{"formula": "PaLiBr4", "sg": "No. 12", "xc": "r²SCAN+rVV10", "calculated monolayer energy gap [eV]": 0.58, "calculated single-layer minimum direct E_g (same spin channel) [eV]": 0.58, "calculated single-layer band gap including spin-orbit interaction [eV]": 0.38}
{"formula": "BiSb3Te3S3", "sg": "No. 8", "xc": "HSE06", "calculated monolayer energy gap [eV]": 1.29}
{"formula": "NaOH·H2O", "sg": "No. 61", "xc": "HSE06", "calculated monolayer energy gap [eV]": 5.83}
{"formula": "BaSe2O5", "sg": "No. 15", "xc": "HSE06", "calculated monolayer energy gap [eV]": 4.69}
{"formula": "C6H4KNO3", "sg": "No. 14", "xc": "r²SCAN+rVV10", "calculated monolayer energy gap [eV]": 1.95, "calculated smallest direct gap of the isolated layer [eV]": 2.01}
{"formula": "Tl2CO3", "sg": "No. 12", "xc": "HSE06", "calculated monolayer energy gap [eV]": 4.52}
{"formula": "SnSrF4", "sg": "No. 129", "xc": "r²SCAN+rVV10", "calculated monolayer energy gap [eV]": 4.47, "calculated smallest direct gap of the isolated layer [eV]": 4.88, "calculated single-layer band gap including spin-orbit interaction [eV]": 4.46}
{"formula": "Pd2CuTe6", "sg": "No. 162", "xc": "r²SCAN+rVV10", "calculated monolayer energy gap [eV]": 0.00}
{"formula": "CmTeI", "sg": "No. 59", "xc": "HSE06", "calculated monolayer energy gap [eV]": 2.45}
{"formula": "LiTl2CuSe2", "sg": "Ibam", "xc": "HSE06", "calculated monolayer energy gap [eV]": 1.56}
{"formula": "Ta2MnTe6", "sg": "No. 12", "xc": "r²SCAN+rVV10", "calculated monolayer energy gap [eV]": 0.00}
{"formula": "FeAs2O", "sg": "No. 26", "xc": "HSE06", "calculated monolayer energy gap [eV]": 2.10}
{"formula": "CsNaO", "sg": "P4/nmm", "xc": "HSE06", "remark": "The free layer's ionisation energy lies outside the usual range, so it may be wrong", "calculated monolayer energy gap [eV]": 1.30}
{"formula": "Cr2ZnF12", "sg": "No. 2", "xc": "HSE06", "calculated monolayer energy gap [eV]": 2.89}
{"formula": "Ga2ZrI6", "sg": "R-3", "xc": "HSE06", "calculated monolayer energy gap [eV]": 1.79}
{"formula": "Nb3In2S6", "sg": "No. 155", "xc": "r²SCAN+rVV10", "calculated monolayer energy gap [eV]": 0.00}
{"formula": "WS2", "sg": "No. 187", "xc": "HSE06", "calculated monolayer energy gap [eV]": 2.34}
{"formula": "ZnSeO3·H2O", "sg": "No. 14", "xc": "HSE06", "calculated monolayer energy gap [eV]": 6.22}
{"formula": "Ge2P2Se6", "sg": "No. 7", "xc": "r²SCAN+rVV10", "calculated monolayer energy gap [eV]": 2.06, "calculated smallest direct gap of the isolated layer [eV]": 2.10}
{"formula": "C8H16FeN4Na2O4S2", "sg": "No. 14", "xc": "HSE06", "calculated monolayer energy gap [eV]": 5.07}
{"formula": "PtLiBr4", "sg": "No. 14", "xc": "HSE06", "calculated monolayer energy gap [eV]": 1.72}
{"formula": "C8H7Co2O6P", "sg": "No. 9", "xc": "HSE06", "calculated monolayer energy gap [eV]": 3.91}
{"formula": "NbSe2", "sg": "No. 187", "xc": "r²SCAN+rVV10", "calculated monolayer energy gap [eV]": 0.09, "calculated single-layer minimum direct E_g (same spin channel) [eV]": 1.23}
{"formula": "Ca2PoI2", "sg": "No. 164", "xc": "HSE06", "calculated monolayer energy gap [eV]": 3.15}
{"formula": "ZnGeSe2", "sg": "No. 156", "xc": "r²SCAN+rVV10", "calculated monolayer energy gap [eV]": 0.00}
{"formula": "SnOF2", "sg": "Pca21", "xc": "HSE06", "calculated monolayer energy gap [eV]": 4.34}
{"formula": "ZrGeTeSe3", "sg": "No. 36", "xc": "HSE06", "calculated monolayer energy gap [eV]": 1.78}
{"formula": "GeSiF6", "sg": "Fmmm", "xc": "HSE06", "calculated monolayer energy gap [eV]": 6.01}
{"formula": "CaGe2P2", "sg": "No. 166", "xc": "HSE06", "calculated monolayer energy gap [eV]": 1.47}
{"formula": "RhTlO2", "sg": "No. 11", "xc": "HSE06", "calculated monolayer energy gap [eV]": 1.69}
{"formula": "BiTeSe4", "sg": "No. 10", "xc": "r²SCAN+rVV10", "calculated monolayer energy gap [eV]": 0.00}
{"formula": "RuOF2", "sg": "No. 71", "xc": "HSE06", "calculated monolayer energy gap [eV]": 2.29}